DFT results

[LAK on r2SCAN geometries] amorphous ternary oxide containing indium and zinc in a mole ratio of 1 to 5, Zn atom (bonded to 4 O; 3.89 Å from the defect) at interstitial H (charge -1; as H on metal; nearest metals Zn at 1.7 Å, Zn at 1.7 Å, Zn at 1.7 Å, Zn at 3.3 Å and Zn at 3.4 Å) (remark: such values missed their lab check; a learned potential made the glass; usually not the lowest form at this charge): C_Q (e²qQ/h) of ⁶⁷Zn = -18.7 MHz
[LAK on r2SCAN geometries] amorphous In-Zn oxide (In:Zn = 1:2), Zn atom (with a share of the trapped electrons; neighbours O at 2.09, 2.10 and 2.12 Å; nearest metal Zn at 2.61 Å; 1.65 Å from the defect) at an O vacancy holding one H (charge -1; as H on metal; the missing O was bonded to 4 Zn; nearest metals Zn at 1.6 Å, Zn at 1.6 Å, Zn at 1.8 Å, Zn at 2.1 Å and Zn at 3.3 Å) (remark: such values missed their lab check; a learned potential made the glass; it may ionize in a larger cell; metals trap two of the electrons, and in HSE06 such forms are almost never as stable as charge +1; the sign means little, as η is near 1): C_Q (e²qQ/h) of ⁶⁷Zn = -10.6 MHz, asymmetry ηQ of the quadrupole coupling tensor = 0.89